Computed values

PBEsol0 gives Bi replacing S (Bi_S) (site 2 of 3) in Pb6S5Te (P-3m1) (1 of 15 replaced) (remark: doubtful) a net magnetic moment of the simulation cell (spin only) of 0.500 μ_B and a maximum site-projected spin moment of 0.062 μ_B.
DFT (PBEsol) predicts that Sb replacing S (Sb_S) (site 3 of 3) in hafnium trisulphide (P2_1/m) (1 of 24 replaced) (remark: doubtful: the moment doesn't fit the electron count, so bands are partly filled on this k-mesh) has a net magnetic moment of the simulation cell (spin only) of 0.556 μ_B and a maximum site-projected spin moment of 0.234 μ_B.
r2SCAN+rVV10 predicts that Hg replacing Tl (Hg_Tl) in Tl2SnF2Cl4 (C2/m) (1 of 8 replaced) has a net magnetic moment of the simulation cell (spin only) of 1 μ_B and a maximum site-projected spin moment of 0.555 μ_B.
mBEEF predicts that a neutral vacancy on the Li sublattice (V_Li) in LiMgFeO3 (C2) (36-atom supercell) has a net magnetic moment of the simulation cell (spin only) of 1 μ_B and a maximum site-projected spin moment of 4.045 μ_B.
r2SCAN meta-GGA predicts that Br replacing S (Br_S) in RbAuZnS2 (C2/m) (1 of 12 replaced) has a net magnetic moment of the simulation cell (spin only) of 1 μ_B and a maximum site-projected spin moment of 0.192 μ_B.
r2SCAN+D4 predicts that N replacing O (N_O) (site 8 of 8) in MgCd3Zn4O8 (Pm) (1 of 16 replaced) has a net magnetic moment of the simulation cell (spin only) of 1 μ_B and a maximum site-projected spin moment of 0.603 μ_B.
DFT (PBEsol) gives P replacing O (P_O) (site 6 of 8) in Ga3AlSiO8 (Cm) (1 of 16 replaced) (remark: doubtful) a net magnetic moment of the simulation cell (spin only) of 0.500 μ_B and a maximum site-projected spin moment of 0.195 μ_B.
r2SCAN+rVV10 predicts that a neutral Br vacancy (site 2 of 2) in KNaSr2Br6 (R3) (30-atom cell) has a net magnetic moment of the simulation cell (spin only) of 1 μ_B and a maximum site-projected spin moment of 0.059 μ_B.
r2SCAN meta-GGA predicts that H substituting for O (site 3 of 4) in CaAl2O4 (P21/m) (1 in 16) has a net magnetic moment of the simulation cell (spin only) of 1 μ_B and a maximum site-projected spin moment of 0.096 μ_B.
DFT (PBEsol) predicts that La substituting for V in zircon-type ScVO4 (I41/amd) (25% La) has a net magnetic moment of the simulation cell (spin only) of 2 μ_B and a maximum site-projected spin moment of 0.720 μ_B.
DFT (PBEsol) gives C substituting for S (site 1 of 3) in monoclinic Ga2S3 (Cc) (1 in 24) (remark: doubtful: the moment doesn't fit the electron count, so bands are partly filled on this k-mesh) a net magnetic moment of the simulation cell (spin only) of 0.573 μ_B and a maximum site-projected spin moment of 0.479 μ_B.
DFT (PBEsol) predicts that As replacing Ge (As_Ge) in Cu2Sb-type manganese aluminum germanide (P4/nmm) (1 of 8 replaced) (remark: doubtful) has a net magnetic moment of the simulation cell (spin only) of 13.27 μ_B.
r2SCAN meta-GGA gives Si substituting for In (site 1 of 3) in In3Ga3B2As8 (Pm) (1 in 6) (remark: doubtful) a net magnetic moment of the simulation cell (spin only) of 0.407 μ_B and a maximum site-projected spin moment of 0.085 μ_B.
SOGGA11 predicts that Mo replacing Nb (Mo_Nb) in Cu3Nb2O8 (P-1) (1 of 4 replaced) (remark: not the ground state; doubtful: the moment doesn't fit the electron count, so bands are partly filled on this k-mesh) has a net magnetic moment of the simulation cell (spin only) of 4.011 μ_B and a maximum site-projected spin moment of 0.575 μ_B.
DFT (PBEsol) predicts that a neutral vacancy on the Br sublattice (V_Br) in Cs2InCrBr6 (Fm-3m) (30-atom supercell) (remark: not the ground state) has a net magnetic moment of the simulation cell (spin only) of 10 μ_B and a maximum site-projected spin moment of 3.509 μ_B.
r2SCAN+D3(BJ)-ATM gives Ta replacing Mg (Ta_Mg) in calcium titanate-type magnesium aluminum oxide (1 of 10 replaced) a net magnetic moment of the simulation cell (spin only) of 1 μ_B and a maximum site-projected spin moment of 0.539 μ_B.
r2SCAN meta-GGA predicts that a neutral vacancy on the Cl sublattice (V_Cl) (site 1 of 3) in TlZnCl3 (Cc) (30-atom supercell) has a net magnetic moment of the simulation cell (spin only) of 1 μ_B and a maximum site-projected spin moment of 0.183 μ_B.
SOGGA11 predicts that Zr replacing In (Zr_In) in indium orthovanadate-V (1 of 4 replaced) has a net magnetic moment of the simulation cell (spin only) of 1 μ_B and a maximum site-projected spin moment of 0.562 μ_B.
mBEEF predicts that In substituting for Hf (site 2 of 2) in Ba4Hf3S10 (I4/mmm) (1 in 6) (remark: doubtful: the moment doesn't fit the electron count, so bands are partly filled on this k-mesh) has a net magnetic moment of the simulation cell (spin only) of 0.743 μ_B and a maximum site-projected spin moment of 0.056 μ_B.
r2SCAN meta-GGA gives Ti substituting for In in Cu2InAlS2Se2 (P1) (1 in 4) a net magnetic moment of the simulation cell (spin only) of 1 μ_B and a maximum site-projected spin moment of 0.907 μ_B.
DFT (PBEsol) predicts that Nb replacing Cd (Nb_Cd) in wurtzite cadmium(II) selenide (doped with 25% niobium) (remark: doubtful: the moment doesn't fit the electron count, so bands are partly filled on this k-mesh) has a net magnetic moment of the simulation cell (spin only) of 2.378 μ_B and a maximum site-projected spin moment of 1.504 μ_B.
r2SCAN+rVV10 gives a neutral vacancy on the In sublattice (V_In) in CaInO2Cl (C2/m) (30-atom supercell) a net magnetic moment of the simulation cell (spin only) of 3 μ_B and a maximum site-projected spin moment of 0.830 μ_B.
r2SCAN+rVV10 gives Al replacing Ge (Al_Ge) in BaB2GeO6 (R-3) (1 of 7 replaced) a net magnetic moment of the simulation cell (spin only) of 1 μ_B and a maximum site-projected spin moment of 0.080 μ_B.
PBEsol+SOC gives Nb replacing Sn (Nb_Sn) in CdZnSnSe4 (I-4) (1 of 5 replaced) (remark: doubtful: the moment doesn't fit the electron count, so bands are partly filled on this k-mesh) a net magnetic moment of the simulation cell (spin only) of 0.745 μ_B, a maximum site-projected spin moment of 0.471 μ_B and a maximum absolute local orbital moment of 0.004 μ_B.